hexagonal hafnium (P6_3/mmc, No. 194), Li interstitial migration
functional: r2SCAN
magnetic moment of Li in the lowest-energy state: 0 μ_B
ΔV_rel (ground state): 13.4 Å^3
nearest lithium-hafnium separation in the lowest-energy state: 2.28 Å